Computed values

clean Ru(0001) vs. a-Si3N4 bearing 4.3 NH2/nm² and 4.3 NH/nm², initial uptake of bis(ethylcyclopentadienyl)ruthenium after the inhibitor diethyl sulfide (100 Pa; a layer with a one-molecule gap in each cell wherever it stays), precursor at 10 Pa
functional: transition-state theory on optB88-vdW//r2SCAN+rVV10 (no better than guessing on published processes)
remark: r2SCAN+rVV10 missed its lab check on sticking probabilities; first steps on ideal surfaces, not a film's selectivity; one patch of a glass that a learned potential made; the slab has a lower form; this approach missed its lab check on selectivity; uptake on Ru(0001) is rough; uptake on Si3N4 is rough
log10 of the uptake rate on Ru(0001) over that on Si3N4 (150 °C): 19.9
log10 of the uptake rate on Ru(0001) over that on Si3N4 (250 °C): 16.2
log10 of the uptake rate on Ru(0001) over that on Si3N4 (350 °C): 13.6